We ran r2SCAN meta-GGA on PtO(PO₄) in C2/c, No. 15 and found that its shear modulus is 62.3 GPa, its Young's modulus is 155 GPa, its Poisson ratio is 0.24, its density is 6.34 g/cm³, its hydrostatic bulk modulus is 82.7 GPa and its universal anisotropy index is 2.8.
When Pd₂Zn₃Si in Fd3̄m, No. 227 is calculated with r2SCAN meta-GGA, the shear modulus is 46.8 GPa, the Young's modulus is 126 GPa, the Poisson ratio is 0.35, the density is 8.27 g/cm³, the hydrostatic bulk modulus is 138 GPa and the universal anisotropy index is 0.06.
When Mg2NiPd in P4/mmm is calculated with r2SCAN meta-GGA, the shear modulus is 40.8 GPa, the Young's modulus is 108 GPa, the Poisson ratio is 0.32, the density is 6.02 g/cm³, the hydrostatic bulk modulus is 99.7 GPa and the universal anisotropy index is 2.7.
When Ta₃V₃Pt₂ in R32, No. 155 is calculated with r2SCAN meta-GGA, the shear modulus is 110 GPa, the Young's modulus is 284 GPa, the Poisson ratio is 0.29, the density is 14.4 g/cm³, the hydrostatic bulk modulus is 224 GPa and the universal anisotropy index is 0.38.